Formula  Space group  Theory  Remark  Result
MnVTa  Imma  r²SCAN  -  largest atom-resolved magnetic moment 1.91 μB; μ_0M_s 0.00 T; abs((N_↑ − N_↓)/(N_↑ + N_↓)) at E_F 0.0 %; energy by which FM order is favored over the best competing order -14.3 meV per magnetic atom
Fe2Mn5Cd2S10  P1  r2SCAN+rVV10  -  largest atom-resolved magnetic moment 4.13 μB; μ_0M_s 0.42 T; energy by which FM order is favored over the best competing order -299.3 meV per magnetic atom
ZrNi3S4  Pm-3n  r²SCAN  the magnetic order is undecided  largest atom-resolved magnetic moment 0.22 μB; μ_0M_s 0.00 T; abs((N_↑ − N_↓)/(N_↑ + N_↓)) at E_F 0.0 %; energy by which FM order is favored over the best competing order -3 meV per magnetic atom
CoCa4O5  R-3m  r2SCAN+U  the magnetic order is undecided  largest atom-resolved magnetic moment 2.65 μB; μ_0M_s 0.27 T; energy by which FM order is favored over the best competing order 0.0 meV per magnetic atom
NiCs4O2Cl3  P21/m  r2SCAN+U  the magnetic order is undecided  largest atom-resolved magnetic moment 0.81 μB; μ_0M_s 0.03 T; energy by which FM order is favored over the best competing order 0.0 meV per magnetic atom
NbFeNa2O6  R3  PBE  -  largest atom-resolved magnetic moment 2.12 μB; μ_0M_s 0.00 T; energy by which FM order is favored over the best competing order -6 meV per magnetic atom
CoMn4Cr3F20  P-1  r2SCAN+U  -  largest atom-resolved magnetic moment 4.17 μB; μ_0M_s 0.81 T; energy by which FM order is favored over the best competing order -16 meV per magnetic atom
Ru3MgY2  R-3m  r²SCAN  the magnetic order is undecided  largest atom-resolved magnetic moment 0.83 μB; μ_0M_s 0.21 T; abs((N_↑ − N_↓)/(N_↑ + N_↓)) at E_F 4 %; energy by which FM order is favored over the best competing order 1 meV per magnetic atom